Cd4Se3Te (Pm, no. 6) / DFT-r2SCAN / ΔE_f -0.70 eV atom⁻¹
LiAg4Cl5 (I4/m, no. 87) / SevenNet-l3i5 (machine-learned potential) / ΔE_f -0.73 eV atom⁻¹
Ti3C2 (P-3m1, no. 164) / RPA@r2SCAN / ΔE_f -0.77 eV atom⁻¹
Hg4ZnSe5 (R3m, no. 160) / PET-OMat-S (machine-learned potential) / ΔE_f -0.28 eV atom⁻¹
In3GaP4 (R-3m, no. 166) / PET-OMat-S (machine-learned potential) / ΔE_f 0.02 eV atom⁻¹
Mg3PdAl3Ge2 (P-62m) / DFT-HSE06 (remark: doubtful: it includes the strain energy of another functional's geometry) / ΔE_f -0.41 eV atom⁻¹
KRb3Sr4Bi2As2 (Imm2, no. 44) / rev-vdW-DF2 (remark: doubtful: it includes the strain energy of another functional's geometry) / ΔE_f -0.75 eV atom⁻¹
Hf4InGaC2 (P-6m2, no. 187) / DFT-r2SCAN / ΔE_f -0.86 eV atom⁻¹
CsAlTe2 (I4/mcm) / SG4 / ΔE_f -0.71 eV atom⁻¹
Ge3Si (P3m1, no. 156) / SCAN (remark: doubtful: it includes the strain energy of another functional's geometry) / ΔE_f 0.03 eV atom⁻¹
Nb3Mo3AgAl (R3) / DFT-HSE06 / ΔE_f 0.06 eV atom⁻¹
BaRh2Sn (R-3m, no. 166) / DFT-HSE06 / ΔE_f -0.60 eV atom⁻¹